Calculated properties

Ca3Ag2Ge4 (calcium silver germanide) (space group #12) by r²SCAN => density of states within about 0.2 eV of the Fermi energy 0.376 states/eV per atom
Ta5Mo2, (0001) film, about 13 Å thick ({111} on the underlying cubic axes), with V for the outermost Ta by r²SCAN => density of states within about 0.2 eV of the Fermi energy 0.913 states/eV per atom, spin polarization around the Fermi energy 18.93 %, largest atomic spin magnetic moment 2.471 Bohr magnetons
CoTi2S4 (cobalt titanium sulfide) (space group #12), (100) facet, 11.0 Å thin film by r²SCAN => density of states within about 0.2 eV of the Fermi energy 0.410 states/eV per atom, spin polarization around the Fermi energy 42.96 %, largest atomic spin magnetic moment 1.598 Bohr magnetons
(010) Ir2Ba2BGe2 surface (space group #12), 10.7 Å thin film by GGA-PBEsol => density of states within about 0.2 eV of the Fermi energy 0.486 states/eV per atom